Calculated properties

CaGaZn (P63/mmc) / HSE / volume 21.8 A^3/atom